Computed values

## Cu$_{3}$Ca$_{2}$Si [P6$_{3}$/mmc]
DFT-r2SCAN results
average Bader volume of Ca: 13.3 Å^3
average Bader volume of Cu: 18.0 Å^3
average Bader volume of Si: 21.5 Å^3

## Li4Cu2GaGe [P-4m2]
DFT-r2SCAN results
average Bader volume of Li: 3.4 Å^3
average Bader volume of Cu: 20.0 Å^3
average Bader volume of Ga: 24.4 Å^3
average Bader volume of Ge: 26.4 Å^3

## Al$_{2}$AgPd [P4/mmm]
DFT-r2SCAN results
average Bader volume of Pd: 22.5 Å^3
average Bader volume of Ag: 21.2 Å^3
average Bader volume of Al: 8.2 Å^3

## Pr3Tl5 [Cmcm]
DFT-r2SCAN results
average Bader volume of Pr: 24.0 Å^3
average Bader volume of Tl: 32.0 Å^3